formula & symmetry & case & method & remark & result \\
\hline
chalcopyrite-type zinc tin phosphide & - & Zn 2p, reference: zinc, in space group 194 & r2SCAN & - & binding energy from the valence band top 1021.26 eV; binding energy shift -0.54 eV; initial state part of the shift -1.10 eV; screening part of the shift 0.56 eV \\
BBrMg$_{2}$N$_{2}$ & C2/c & - & r2SCAN & - & nearest neighbours (B–N) 1.34 Å; nearest neighbours (Mg–N) 2.07 Å; nearest neighbours (Mg–Br) 2.72 Å \\
Zr(PO4)F & C2/c & at 300 K & r2SCAN & - & median free path (heat carriers) 23 nm; median speed (heat carriers) 3.4 km/s; median lifetime (heat carriers) 5.9 ps \\
BiIO$_{2}$Sr & Cmcm & - & r2SCAN & - & nearest neighbours (Bi–O) 2.22 Å; nearest neighbours (Sr–O) 2.50 Å; nearest neighbours (Sr–I) 3.55 Å \\
AgHgPS4 & Pc & - & r2SCAN & signs depend on the cell's orientation & piezoelectric stress coefficient (e31) 0.00 C/m²; piezoelectric stress coefficient (e32) 0.16 C/m²; piezoelectric stress coefficient (e33) 0.03 C/m²; piezoelectric stress coefficient (e35) -0.21 C/m² \\
Ga$_{4}$MnO$_{8}$ & C2/m & at 600 K & r2SCAN+U & - & lattice thermal conductivity (a) 4.9 W/(m K); lattice thermal conductivity (b) 12 W/(m K); lattice thermal conductivity (c) 6.6 W/(m K) \\
neodymium ruthenate & Fd$\bar{3}$m & - & r2SCAN & 4f levels left out & energy above hull 3 meV/atom; density 7.16 g/cm³; net moment without 4f moments 0.00 μB per formula unit \\
MgS$_{4}$ScY & Imma & - & r2SCAN & - & strongest infrared line 203 cm-1; strongest infrared line's intensity 900 km/mol; total infrared intensity 4089 km/mol; highest polar longitudinal frequency 396 cm-1 \\
CsLaTe$_{3}$Zn & Cmcm & p-type carriers & r2SCAN + spin-orbit coupling & - & Seebeck coefficient at 900 K (doping 1e+18 per cm³) 667 μV/K; Seebeck coefficient at 900 K (doping 1e+19 per cm³) 469 μV/K; Seebeck coefficient at 900 K (doping 1e+20 per cm³) 276 μV/K; Seebeck coefficient at 900 K (doping 1e+21 per cm³) 109 μV/K \\
tungsten trioxide & P2$_{1}$2$_{1}$2$_{1}$ & p-type carriers & HSE06 + spin-orbit coupling & - & Seebeck coefficient at 900 K (doping 1e+18 per cm³) 846 μV/K; Seebeck coefficient at 900 K (doping 1e+19 per cm³) 647 μV/K; Seebeck coefficient at 900 K (doping 1e+20 per cm³) 449 μV/K; Seebeck coefficient at 900 K (doping 1e+21 per cm³) 255 μV/K \\
CoCrS3 & P21/m & at 300 K & r2SCAN & - & lattice thermal conductivity within one 100 nm grain (a) 5.1 W/(m K); lattice thermal conductivity within one 100 nm grain (b) 13 W/(m K); lattice thermal conductivity within one 100 nm grain (c) 3.5 W/(m K) \\
Ti2FePtSb2 & I-42d & - & r2SCAN & - & refractive indices for light polarised (across c) 4.408; refractive indices for light polarised (along c) 4.351 \\
cesium zirconate & Cmcm & p-type carriers & HSE06 + spin-orbit coupling & - & Seebeck coefficient at 900 K (doping 1e+18 per cm³) 871 μV/K; Seebeck coefficient at 900 K (doping 1e+19 per cm³) 673 μV/K; Seebeck coefficient at 900 K (doping 1e+20 per cm³) 474 μV/K; Seebeck coefficient at 900 K (doping 1e+21 per cm³) 277 μV/K \\
MgTaRuRh & F-43m & - & PBEsol + spin-orbit coupling & - & phonon energy below which half of the resistivity at 77 K lies 20 meV \\
AsKLi$_{2}$ & Pmmn & p-type carriers & r2SCAN + spin-orbit coupling & - & Seebeck coefficient at 300 K (doping 1e+18 per cm³) 527 μV/K; Seebeck coefficient at 300 K (doping 1e+19 per cm³) 330 μV/K; Seebeck coefficient at 300 K (doping 1e+20 per cm³) 147 μV/K; Seebeck coefficient at 300 K (doping 1e+21 per cm³) 22 μV/K \\
AgNbS$_{3}$ & Cmcm & p-type carriers & HSE06 + spin-orbit coupling & - & Seebeck coefficient at 300 K (doping 1e+18 per cm³) 415 μV/K; Seebeck coefficient at 300 K (doping 1e+19 per cm³) 225 μV/K; Seebeck coefficient at 300 K (doping 1e+20 per cm³) 73 μV/K; Seebeck coefficient at 300 K (doping 1e+21 per cm³) 26 μV/K \\